Simulation summary

Formula  Symmetry  System  Method  Remark  Result
Sr8Sb5Te  I-4  neutral V_Sb (site 2 of 2), 28-atom simulation cell  HSE  -  density of states within about 0.4 eV of the Fermi level 0.101 states/eV per atom
Ti2Pt2Pd  P4/mbm  neutral H_i, relative to the pure elements, supercell of 30 atoms  DFT-LDA  doubtful: it includes the strain energy of another functional's geometry  formation energy -0.39 eV
ordered AuIn0.5Al1.5  P-4m2  neutral Au_In, relative to the pure elements, supercell of 24 atoms  PET-OMat-S (machine-learned potential)  -  formation energy 0.19 eV
W2Fe3P (10-10)  P6_3/mmc  thickness t = 8.2 Å  GGA-PBEsol  -  calculated band gap 0.00 eV